Simulation summary

At the DFT-PBEsol level, SnAu (P63/mmc) (NiAs-type, (0001)[1-100] shear, other stress components relaxed) (remark: the same calculation in r2SCAN missed its lab check) shows an ideal shear strength (ISS) taken as the first peak in true stress of 3.37 GPa.
At the HSE06 on r²SCAN geometries level, SiC (P63mc) (6H phase, sheared along [-12-10] on (10-10), remaining stresses zero) (remark: the same calculation in r2SCAN missed its lab check) shows a theoretical shear strength estimated at the r2SCAN peak-stress strain of 38.1 GPa.
At the DFT-r2SCAN level, Ru (Fm-3m) (under a constant hydrostatic tension of 2 GPa, in shear on (111) along [11-2], other stresses relaxed, stress and strain counted from the hydrostatic state) (remark: not checked against measurements; in r2SCAN an instability sets in before the peak) shows an ideal shear strength (ISS) taken as the first peak in true stress of 23.5 GPa and a critical engineering shear strain at the stress peak of 21 %.
At the DFT-PBEsol level, ZrN (Fm-3m) ((110)[001] shear loading, all other σij = 0) (remark: the same calculation in r2SCAN missed its lab check; in r2SCAN an instability sets in before the peak) shows an ideal shear strength (ISS) taken as the first peak in true stress of 50.2 GPa.
According to HSE06 on r²SCAN geometries, GaSb (F-43m) (in shear on (001) along [100], other stresses relaxed) (remark: the same calculation in r2SCAN missed its lab check; a rough estimate, from a coarse k-mesh) has a theoretical shear strength estimated at the r2SCAN peak-stress strain of 8.21 GPa.
At the DFT-PBEsol level, LiF (Fm-3m) ((111)[11-2] shear loading, all other σij = 0) (remark: the same calculation in r2SCAN missed its lab check; in r2SCAN an instability sets in before the peak) shows an ideal shear strength (ISS) taken as the first peak in true stress of 10.8 GPa.
According to HSE06 on r²SCAN geometries, ZnTe (F-43m) ((111)[1-10] shear loading, all other σij = 0) (remark: the same calculation in r2SCAN missed its lab check; another distortion may set in much earlier) has a theoretical shear strength estimated at the r2SCAN peak-stress strain of 4.23 GPa.
At the RPBE level, Al3Nb (I4/mmm) (tI8 D0₂₂, shear loading on (010) toward [100], all other stresses relaxed) (remark: the same calculation in r2SCAN missed its lab check) shows an ideal shear strength (ISS) taken as the first peak in true stress of 22.5 GPa.